Calculated properties

## tetragonal MoPd6Ga (#123)
DFT (r2SCAN) results
number of electrons in occupied 4d states per Mo atom: 5.0
centre of gravity of the occupied Mo 4d states with respect to the Fermi energy: -3.03 eV
number of electrons in occupied 4d states per Pd atom: 9.2
centre of gravity of the occupied Pd 4d states with respect to the Fermi energy: -3.30 eV
number of electrons in occupied 4s states per Ga atom: 1.2
centre of gravity of the occupied Ga 4s states with respect to the Fermi energy: -6.70 eV

## hexagonal Zr2Ni3Zn (#194)
DFT (r2SCAN) results
number of electrons in occupied 4d states per Zr atom: 3.3
centre of gravity of the occupied Zr 4d states with respect to the Fermi energy: -2.37 eV
number of electrons in occupied 3d states per Ni atom: 8.8
centre of gravity of the occupied Ni 3d states with respect to the Fermi energy: -2.21 eV
number of electrons in occupied 3d states per Zn atom: 9.9
centre of gravity of the occupied Zn 3d states with respect to the Fermi energy: -7.37 eV